Calculated properties

formula, space group, case, functional, remark, result
amorphous InGaZnO4 with a low mass density of 5.24 g cm⁻³, -, "O atom (neighbours Ga at 1.85 Å (which has 4 O), Ga at 1.91 Å (5 O), Ga at 1.92 Å (4 O)), pristine, quenched model 2, 1 eV broadening, energies calibrated against the measured ZnO peak", LAK with a full core hole on r²SCAN geometries, such values missed their lab check; a learned potential made the glass, "O K-edge XANES onset energy at σ = 0.25 Mb 533.05 eV; centroid energy of the O K-edge absorption spectrum between 528 and 548 eV 538.81 eV; X-ray absorption peak energy Ep (O K edge, 1st of 4 peaks) 534.8 eV; E_peak (O K-edge XAS, 2nd of 4 peaks) 536.9 eV; energy of the 3rd of 4 peaks in the O K-edge XAS spectrum 543.2 eV; O K-edge NEXAFS peak position (4th of 4) 546.2 eV"
cubic Mo, Im-3m, "stretched along [100] with all other stress components relaxed to a constant 2 GPa hydrostatic tension, stress and strain in excess of their hydrostatic values", r²SCAN, -, lateral strain ε_lat normal to the plane containing the load axis and [010] at 1% longitudinal tensile strain -0.2 %; lateral strain ε_lat normal to the plane containing the load axis and [010] at 2.5% longitudinal tensile strain -0.6 %; lateral strain ε_lat normal to the plane containing the load axis and [010] at 5% longitudinal tensile strain -1.1 %; lateral strain ε_lat normal to the plane containing the load axis and [010] at 7.5% longitudinal tensile strain -1.7 %; lateral strain ε_lat normal to the plane containing the load axis and [010] at 10% longitudinal tensile strain -2.4 %; lateral strain ε_lat normal to the plane containing the load axis and [010] at 12.5% longitudinal tensile strain -3.1 %
decomposition of chemisorbed or physisorbed SiF3I to surface-bound SiF2I and F on Ni/Si-terminated NiSi(111), -, -, harmonic transition-state theory on r²SCAN+rVV10//rev-vdW-DF2, "the same calculation in rev-vdW-DF2 missed its lab check on barriers; only an estimate, as no saddle converged", "decadic logarithm of the forward rate coefficient in s⁻¹ at 200 °C 8.7; decadic logarithm of the forward rate coefficient in s⁻¹ at 300 °C 9.2; decadic logarithm of the forward rate coefficient in s⁻¹ at 400 °C 9.6; 300 °C reverse rate constant per site at unit coverages, log10(k/s⁻¹) -3.2; log10 of the reactive uptake coefficient per gas-surface collision at T = 300 °C -3.5"
cubic AlOs, Pm-3m, H diffusing interstitially, r²SCAN+rVV10 on rescaled r²SCAN geometries, not checked against measurements, 3D migration energy barrier Em without zero-point correction 0.24 eV; Em for 3D diffusion (incl. r2SCAN ZPE) 0.19 eV
OH on S's site in free-standing monolayer 2H-MoS2, -, -, r²SCAN+rVV10, "a lower bound, as the guest's own compounds aren't counted; not checked against measurements", "formation energy of the neutral defect under Mo-rich conditions, with O from O2 gas and H from H2 gas -1.82 eV; formation energy of the neutral defect under S-rich conditions, with O from O2 gas and H from H2 gas -0.43 eV"
"dimerized (100) face of Si0.5Ge0.5, each dimer carrying OH on its silicon atom and H on its germanium atom, with the OH groups zigzagging from side to side along the row", -, "O atom (in CO2; bonded to C, and to Si of the surface) of reacted CO2 (inserted into a surface Ge-Si bond), adsorption density 0.82 nm⁻²", PBEsol ΔSCF on r²SCAN+rVV10 geometries, not checked against measurements; one random arrangement of the alloy; other products may be lower, O 1s BE shift (reference: O attached to C in CO2 vapor) -4.77 eV
β-N4Si3, -, "Hf_Si center, neutral defects, 1 × 10²⁰ cm⁻³, directionally averaged", r²SCAN + T-matrix and Boltzmann transport, this method missed its lab check; this method makes the pure crystal's conductivity far too high; a defect's relative effect may be much too large, relative decrease in lattice thermal conductivity κL at 300 K 73 %
rutile TiO2 with 1 Er for Ti and 1 F for O in 8 formula units, -, "lowest arrangement found, stress-free, space group Cm, the ideal rutile cell's axes a ≤ b", DFT-LDA, "not checked against measurements; the cell is polar, so this may be a frozen ferroelectric's response; undoped rutile TiO2 comes out much too soft; includes local shifts around the defects", ionic polarisation using formal charges 1.1 μC/cm²